{"compound": "triclinic Cu2Au2Pt3", "space_group": "P-1", "method": "PET-OMAD-S (machine-learned potential)", "mean atomic volume [Å^3/atom]": 14.6}
{"compound": "Ga5P2Sb3", "space_group": "Imm2", "system": "(100) surface, 8.3 Å film", "method": "r²SCAN+SOC", "remark": "doubtful: it includes the strain energy of another functional's geometry", "surface energy γ [J/m²]": 0.60}